According to DFT-PBEsol, CrMn2Fe (Fm-3m, #225) (remark: doubtful) has a mean density of states in a window of roughly ±0.2 eV centred on E_F of 1.070 states/eV per atom, an average band velocity magnitude at E_F of 2.414 10⁵ m/s, a spin polarization near E_F of 41.60 % and a highest spin moment of any atom of 1.940 μB.

According to PET-OMat-S (machine-learned potential), Rb2Au6SnPb (R3m, #160) has a lowest optical phonon frequency at Γ (imaginary shown as negative) of 18.18 1/cm.